With PBEsol ΔSCF on r2SCAN+rVV10 geometries, we obtain for a C atom (in C9H16HfN2; bonded to H, 2 C and Hf; one of 5 alike) of the adsorbed product of the step O-Hf(C5H5)(NMe2)2* + H → O-Hf(C5H5)(NMe2)(NMeCH2)* + H2 (earlier: HfCp(NMe2)3 binds at O-H and loses NMe2 as HNMe2) on α-cristobalite SiO₂ (101) with silanol number αOH = 4.9 nm⁻² (single silanols) (coverage 0.61 per nm²) (remark: not checked against measurements; the product may have lower forms) a core-level C 1s binding-energy shift (relative to C bonded to H, 2 C and Hf in gaseous HfCp(NMe2)3) of 0.19 eV.